r2SCAN+rVV10 gives SrAs$_2$S$_4$ in No. 1 a Pugh ratio (K/G) of 2.58, a speed of longitudinal sound waves of 3.36 km/s, a shear wave velocity of 1.70 km/s, an average sound velocity of 1.90 km/s, a T$_{Debye}$ of 193 K and a minimum phonon thermal conductivity of 0.43 W/(m K).
r²SCAN gives Ni$_8$In in No. 139 (remark: metallic, and in good metals electrons carry most of the heat) a Pugh ratio (K/G) of 2.28, a speed of longitudinal sound waves of 5.69 km/s, a shear wave velocity of 3.00 km/s, an average sound velocity of 3.35 km/s, a T$_{Debye}$ of 442 K and a minimum phonon thermal conductivity of 1.3 W/(m K).
r²SCAN gives Zr$_6$MoZn$_5$ in No. 65 (remark: metallic, and in good metals electrons carry most of the heat) a Pugh ratio (K/G) of 2.63, a speed of longitudinal sound waves of 4.96 km/s, a shear wave velocity of 2.49 km/s, an average sound velocity of 2.79 km/s, a T$_{Debye}$ of 315 K and a minimum phonon thermal conductivity of 0.79 W/(m K).
r²SCAN gives ZrAg$_2$ in No. 63 (remark: metallic, and in good metals electrons carry most of the heat) a Pugh ratio (K/G) of 3.14, a speed of longitudinal sound waves of 4.31 km/s, a shear wave velocity of 2.04 km/s, an average sound velocity of 2.29 km/s, a T$_{Debye}$ of 257 K and a minimum phonon thermal conductivity of 0.66 W/(m K).
r²SCAN gives Ca4MgAl3 in Pbcm (remark: metallic, and in good metals electrons carry most of the heat) a Pugh ratio (K/G) of 1.40, a speed of longitudinal sound waves of 6.02 km/s, a shear wave velocity of 3.64 km/s, an average sound velocity of 4.03 km/s, a T$_{Debye}$ of 398 K and a minimum phonon thermal conductivity of 0.82 W/(m K).
r²SCAN predicts that Y$_2$Cu$_2$O$_5$ in No. 33 has a Pugh ratio (K/G) of 2.45, a speed of longitudinal sound waves of 6.09 km/s, a shear wave velocity of 3.13 km/s, an average sound velocity of 3.51 km/s, a T$_{Debye}$ of 443 K and a minimum phonon thermal conductivity of 1.2 W/(m K).
r²SCAN predicts that La$_4$CuO$_7$ in No. 12 has a Pugh ratio (K/G) of 2.32, a speed of longitudinal sound waves of 5.49 km/s, a shear wave velocity of 2.87 km/s, an average sound velocity of 3.22 km/s, a T$_{Debye}$ of 387 K and a minimum phonon thermal conductivity of 1.0 W/(m K).
r²SCAN predicts that BaPtAl$_2$ in No. 63 (remark: metallic, and in good metals electrons carry most of the heat) has a Pugh ratio (K/G) of 2.10, a speed of longitudinal sound waves of 3.94 km/s, a shear wave velocity of 2.12 km/s, an average sound velocity of 2.37 km/s, a T$_{Debye}$ of 243 K and a minimum phonon thermal conductivity of 0.54 W/(m K).
r²SCAN gives CuCrZrS$_4$ in No. 74 a Pugh ratio (K/G) of 2.26, a speed of longitudinal sound waves of 5.82 km/s, a shear wave velocity of 3.07 km/s, an average sound velocity of 3.43 km/s, a T$_{Debye}$ of 384 K and a minimum phonon thermal conductivity of 0.94 W/(m K).
r²SCAN gives LaYAuGa in F-43m (remark: metallic, and in good metals electrons carry most of the heat) a Pugh ratio (K/G) of 3.57, a speed of longitudinal sound waves of 3.46 km/s, a shear wave velocity of 1.56 km/s, an average sound velocity of 1.76 km/s, a T$_{Debye}$ of 179 K and a minimum phonon thermal conductivity of 0.43 W/(m K).
r²SCAN predicts that Sc$_2$AuZn$_2$ in No. 107 (remark: metallic, and in good metals electrons carry most of the heat) has a Pugh ratio (K/G) of 1.96, a speed of longitudinal sound waves of 4.57 km/s, a shear wave velocity of 2.52 km/s, an average sound velocity of 2.80 km/s, a T$_{Debye}$ of 320 K and a minimum phonon thermal conductivity of 0.78 W/(m K).
r²SCAN gives CoPdSb4 in P2/m (remark: metallic, and in good metals electrons carry most of the heat) a Pugh ratio (K/G) of 2.08, a speed of longitudinal sound waves of 4.47 km/s, a shear wave velocity of 2.42 km/s, an average sound velocity of 2.70 km/s, a T$_{Debye}$ of 287 K and a minimum phonon thermal conductivity of 0.66 W/(m K).
r²SCAN predicts that BaSr$_4$In$_2$ in No. 166 (remark: metallic, and in good metals electrons carry most of the heat) has a Pugh ratio (K/G) of 1.79, a speed of longitudinal sound waves of 2.99 km/s, a shear wave velocity of 1.69 km/s, an average sound velocity of 1.88 km/s, a T$_{Debye}$ of 161 K and a minimum phonon thermal conductivity of 0.29 W/(m K).
r²SCAN predicts that Sc$_3$Ge$_2$ in No. 148 (remark: metallic, and in good metals electrons carry most of the heat) has a Pugh ratio (K/G) of 1.49, a speed of longitudinal sound waves of 5.84 km/s, a shear wave velocity of 3.47 km/s, an average sound velocity of 3.84 km/s, a T$_{Debye}$ of 415 K and a minimum phonon thermal conductivity of 0.94 W/(m K).
r2SCAN+rVV10 gives Ba$_2$Sr$_3$CaTe$_6$ in No. 12 a Pugh ratio (K/G) of 1.64, a speed of longitudinal sound waves of 3.64 km/s, a shear wave velocity of 2.11 km/s, an average sound velocity of 2.34 km/s, a T$_{Debye}$ of 207 K and a minimum phonon thermal conductivity of 0.39 W/(m K).
r2SCAN+rVV10 gives La$_3$IrNSe in No. 11 (remark: metallic, and in good metals electrons carry most of the heat) a Pugh ratio (K/G) of 2.04, a speed of longitudinal sound waves of 3.41 km/s, a shear wave velocity of 1.86 km/s, an average sound velocity of 2.07 km/s, a T$_{Debye}$ of 203 K and a minimum phonon thermal conductivity of 0.43 W/(m K).